At the r2SCAN+SOC + Boltzmann transport with a constant mean free path level, BaMgGe [P4/nmm] (r2SCAN structure) (remark: not checked against measurements; its Fermi surface is small, so slight doping could change this greatly) shows an orbital magnetoresistance with the field perpendicular to the current (three-axis average, field × mean free path = 100 T nm) of 3.1 %, an orbital magnetoresistance with the field perpendicular to the current (three-axis average, field × mean free path = 1000 T nm) of 110 %, a three-axis-averaged longitudinal orbital magnetoresistance at Bλ = 100 T·nm of 0.91 % and a three-axis-averaged longitudinal orbital magnetoresistance at Bλ = 1000 T·nm of 11 %.
At the HISS level, a silicon divacancy in 4H-SiC (on the hexagonal site of Si and the hexagonal site of Si, net spin 6 μB at charge -2 and 5 μB at charge -3, in a metastable form at charge -2) (remark: the same atoms are lower as another defect; the spin is unsure; the pair isn't bound at some charges; such values missed their lab check) shows a vertical emission energy for radiative capture of an electron by the defect in charge state -2 of 0.90 eV, an optical ionization energy (vertical) for electron detrapping from charge -3 of 1.59 eV, a vertical photoluminescence energy for hole capture at charge -3 of 2.09 eV and a vertical valence-band-to-defect transition energy, initial charge -2 of 2.79 eV.
According to r2SCAN molecular dynamics, one impact of a neutral 25 eV H atom on bare monoclinic HfO2(-111) (incident along the normal, on a line that passes 0.80 Å from O 1.2 Å below the top and 1.59 Å from Hf 1.2 Å below the top, slab at 0 K) (remark: not checked against measurements; the slab is thin for this impact; one trajectory, not a mean) has a final number of broken substrate bonds of 0.00.
At the r2SCAN on r2SCAN+rVV10 geometries level, a surface Ir atom (bonded to O and 9 Ir, and to I of the adsorbate; 1.2 Å below the adsorbate-free surface's top heavy atom; one of 2 alike) beside reacted SiH2I2 (split into HISi (on Ir and O), OH (with O from the slab, with no bond to the surface) and I (on Ir)) on Ir(111)-(2×2) with 0.25 ML of O in fcc sites (coverage 0.98 per nm²) (remark: other products may be lower) shows an initial-state Bader charge of Ir (no core hole) of 0.20 e and a final-state Bader charge of Ir, including the core-hole charge of 0.04 e.
At the PBE0-D3(BJ)/SMD//B3LYP-D4 level, Ge–O bond cleavage in GeCl(OH)₂-OGeH₃ (a cluster model of GeO₂) by HCl in aqueous solution (3 further explicit waters, etchant at 1 mol/L, its parts already together, associative path) (remark: this method missed its lab check) shows a Gibbs free energy of the reactant complex relative to the separated reactants at 25 °C of 7.3 kJ mol⁻¹, a Gibbs free energy change at 25 °C from the separated reactants to transition state 1 (Ge-Cl bond-forming step) of 32.7 kJ mol⁻¹, a Gibbs free energy of the first intermediate (adduct) relative to the separated reactants at 25 °C of 24.2 kJ mol⁻¹, a ΔG of the second intermediate vs. separated reactants (adduct, 25 °C) of 19.1 kJ mol⁻¹, a free energy at 25 °C of the third activated complex (cleavage of the Ge-O bond) with the separated reactants taken as zero of 35.8 kJ mol⁻¹ and a ΔG(separated reactants → product complex) at 25 °C of 12.4 kJ mol⁻¹.
At the HSE06 ΔSCF on r2SCAN+rVV10 geometries level, an O atom (in C3H6O2; bonded to H and C) of reacted EtCOOH (turned into C4H9O2 (with CH3 from the slab, on Si)) on α-cristobalite SiO2(101) with 2.4 OSiMe3 and 2.4 OH per nm² (coverage 0.61 per nm²) (remark: not checked against measurements; one of several forms of this termination; other products may be lower) shows a core-level O 1s binding-energy shift (relative to O bonded to H and C in gaseous EtCOOH) of -2.40 eV.
According to PBEsol on rescaled r2SCAN geometries, cleavage fracture on a (10-10) plane decorated with In_Al substitutional defects in AlN [P6₃mc] (wurtzite structure, 1.62 In per nm² or 1 per 4 primitive cells of the plane, neutral cell, cut between atomic planes 1.79 Å apart, with Al and N outermost on both sides) (remark: not checked against measurements; may depend on the slab's thickness) has a change in relaxed cleavage energy per indium atom (energy of segregation from the crystal to the cleaved surface, negative means embrittlement) of -0.73 eV, a relative change in relaxed cleavage energy compared with the pristine crystal of -4.0 % and a relaxed W_sep (total for the two surfaces) of 4.50 J/m².
According to HSE06 (partly with r2SCAN force constants) + T-matrix and Boltzmann transport, Si incorporated on the Ga sublattice in zinc-blende GaAs [F-43m] (charge +1, no free-carrier scattering) (remark: the same calculation in r2SCAN missed its lab check on dopants that give free carriers; the defect's scattering is probably a little low) has a κ_lat(300 K) at a defect concentration of 1×10¹⁷ cm⁻³ of 46.2 W m⁻¹ K⁻¹, a lattice thermal conductivity κL (300 K, 1e18 defects/cm³) of 46.0 W m⁻¹ K⁻¹, a phononic thermal conductivity at 300 K with 1 × 10¹⁹ defects per cubic centimetre of 44.9 W m⁻¹ K⁻¹, a lattice thermal conductivity (LTC) with 1 × 10^20 defects/cm^3 at T = 300 K of 37.6 W m⁻¹ K⁻¹ and a phononic thermal conductivity at 300 K with 1 × 10²¹ defects per cubic centimetre of 21.9 W m⁻¹ K⁻¹.
At the CCSD(T)//ωB97X-D3(BJ) level, the gas-phase dissociation PH2(NMe2) → PH2 + NMe2 (remark: not checked against measurements) shows a ΔE_diss(0 K) of 2.80 eV.
According to CCSD(T)//ωB97X-D3(BJ), the gas-phase dissociative electron attachment e⁻ + ZnEtCl → ZnCl⁻ + C2H5 (remark: not checked against measurements) has an Eth (thermochemical, 0 K) of 0.94 eV.
According to r2SCAN+rVV10 with HSE06 band edges, interstitial Na in 3R-MoS2 [R3m] (with the pure elements as reservoirs) (remark: a lower state may be missing; not checked against measurements) has a ΔHf (EF = E_VBM + Eg/2) of -0.50 eV and an equilibrium charge state for a mid-gap Fermi level of 1 e.
At the scalar-relativistic r2SCAN level, an isolated neutral Mn–Zr atom pair (lowest electronic state found) shows a HOMO energy at 0.25 Å of -4.16 eV, a HOMO energy at 0.3 Å of -5.16 eV, a HOMO energy at 0.35 Å of -5.55 eV, a HOMO energy at 0.4 Å of -4.70 eV, a HOMO energy at 0.45 Å of -4.83 eV and a HOMO energy at 0.5 Å of -3.94 eV.
At the r2SCAN meta-GGA level, a Si dangling bond (backed by three O) near the interface of SiO2 on Si(001) under 1.5% biaxial compression (3.3 Å into the amorphous SiO2 from interface 2) (remark: one site in one model; shallow levels aren't counted) shows a charge state of lowest formation energy over the whole Si band gap of 0.00 e.
At the ωB97M-V/C-PCM//B3LYP-D4 level, the solution reaction H₂O + Sn(OH)₃(OSi(OH)₃) → Si(OH)₄ + Sn(OH)₄ (solvent: water) (undissociated molecules at 1 mol/L in pure water, no explicit solvent) (remark: checked against only a few measurements) shows a free-energy change ΔG from reactants to products at 25 °C of -5.3 kJ mol⁻¹.
According to LAK ΔSCF on r2SCAN geometries, an In atom (with a share of the trapped electrons; neighbours O at 2.10, 2.20, 2.36 and 2.37 Å; nearest metal Ga at 2.64 Å; 2.53 Å from the defect) at interstitial H (charge -1; as a hydroxyl; nearest metals Zn at 2.4 Å, Zn at 2.4 Å, In at 2.5 Å, Ga at 2.6 Å and In at 2.6 Å) in a-InGaZnO₄ obtained at a quenching rate of 270 K ps⁻¹ (remark: not checked against measurements; a learned potential made the glass; metals trap two of the electrons, and in HSE06 such forms are almost never as stable as charge +1; without the cell's charged background, about 0.2 eV higher per unit of positive charge) has an In 3d BE shift vs. mean In BE of the defect-free film of -0.20 eV.
According to ωB97M-V//ωB97X-D3(BJ), a ligand-transfer intermediate in the gas-phase reaction WF₆ + BH₃ → WHF₅ + BH₂F (singlet, with both the old and the new bonds) (remark: not checked against measurements) has a ΔH(298 K) relative to separated reactants of -12.1 kJ mol⁻¹.